Simulation summary

We ran PBEsol on Ta2NbPO2 [Pm] and found that its mean distance from the O site to its 5 nearest neighbours is 2.154 Å.